Crystal & Space group & Method & Remark & Heat of formation [eV/atom] \\
\hline
Hf4Zr2NbN7 & C2/m & SCAN & doubtful: it includes the strain energy of another functional's geometry & -1.9 \\
Zr4PtZn & C2/m & PBE+rVV10L & doubtful: it includes the strain energy of another functional's geometry & -0.4 \\